Simulation summary

compound & space group & system & method & remark & log10 of the hydrogen solubility (atoms per host atom) at 100 °C & log10 of the hydrogen solubility (atoms per host atom) at 400 °C & log10 of the hydrogen solubility (atoms per host atom) at 800 °C \\
\hline
niobium diboride (NbB$_2$) & P6/mmm & hydrogen interstitial, P_H$_2$ = 1 bar, solid solution only, compounds not considered & PBEsol on rescaled r2SCAN geometries & not checked against measurements; the real crystal is probably full of vacancies, unlike this ideal one & -32.4 & -19.5 & -13.6 \\